First-principles data

We ran r2SCAN+rVV10 on B1 Ba1 Bi1 Se4 [C2/m, no. 12] and found that its principal component of the electric field gradient at the barium site is 2.92 ×10²¹ V/m², its EFG asymmetry parameter η at the Ba site is 0.48, its absolute value of eQV_zz/h at the barium nucleus is 16.7 MHz, its maximum barium nuclear quadrupole resonance (NQR) frequency is 8.65 MHz, its principal component of the electric field gradient at the bismuth site is -43.0 ×10²¹ V/m² and its EFG asymmetry parameter η at the Bi site is 0.43.